Simulation summary

[HSE06@PBE] (11-20)-oriented CaFCl surface (P63/mmc), 3.9 Å thick: calculated E_gap = 7.33 eV
[mBJ] SnMg2SiO6 (R3): calculated E_gap = 5.37 eV